Simulation summary

With r²SCAN, we obtain for CaZnNp2O8 (Cmmm) an energy above the hull (EAH) of 27 meV atom⁻¹, a cohesive energy E_c of 5.78 eV atom⁻¹, a ρ_calc of 7.31 g/cm³ and a ΔH_f (incl. SOC) of -2.904 eV atom⁻¹.
With r2SCAN+U, we obtain for Li4Cr3Ti2V3O16 (P1) an energy above the hull (EAH) of 20 meV atom⁻¹ and a ρ_calc of 4.15 g/cm³.